We ran rev-vdW-DF2 on the decomposition of an adsorbed C6 chain to adsorbed CCCCC and a carbon adatom on the (111) surface of iridium (chain-C6: a chain of bare carbon atoms) and found that its C-C distance in the transition state (breaking bond) is 1.95 Å, its magnitude of the transition state's imaginary frequency (rigid slab) is 423 cm-1, its net Bader charge on the adsorbate in the transition state is -1.07 e and its zero-point correction to the forward barrier is -0.08 eV.
We ran rev-vdW-DF2 on the reaction cyclo[C(C(C)(CH))CHCHC(CH2)CHCH]* → cyclo[C(CC)CHCHC(CH2)CHCH]* + CH* on Ru(0001) and found that its C-C distance in the transition state (breaking bond) is 2.06 Å, its magnitude of the transition state's imaginary frequency (rigid slab) is 337 cm-1, its net Bader charge on the adsorbate in the transition state is -1.41 e and its zero-point correction to the forward barrier is -0.08 eV.
When C₂H₄* → 2 CH₂* on Rh(111) is calculated with rev-vdW-DF2, the C-C distance in the transition state (breaking bond) is 1.97 Å, the magnitude of the transition state's imaginary frequency (rigid slab) is 500 cm-1, the net Bader charge on the adsorbate in the transition state is -0.30 e and the zero-point correction to the forward barrier is -0.11 eV.
We ran rev-vdW-DF2 on CCCC* → 2 C2* on Mo(321) and found that its C-C distance in the transition state (breaking bond) is 1.88 Å, its magnitude of the transition state's imaginary frequency (rigid slab) is 415 cm-1, its net Bader charge on the adsorbate in the transition state is -2.69 e and its zero-point correction to the forward barrier is -0.03 eV.